Calculated properties

mBEEF gives a Si substitutional on Al (SiAl) (site 2 of 3) in orthorhombic MnAl6 (2.78% Si) a density of states within about 0.4 eV of the Fermi energy of 0.285 states/eV per atom.
DFT (r2SCAN) gives a (100) slab of Mg2LaPd2 in I4/mmm (6.2 Å film) a WF of 3.59 eV.
SevenNet-0 (machine-learned potential) gives HfCoSi in Pnma a mean atomic volume of 14.5 Å3/atom.
r2SCAN+D3(BJ)-ATM predicts that a neutral O vacancy (VO) in BaLaAl2O6 in Fm-3m (40-atom cell) has a density of states within about 0.4 eV of the Fermi energy of 0.495 states/eV per atom.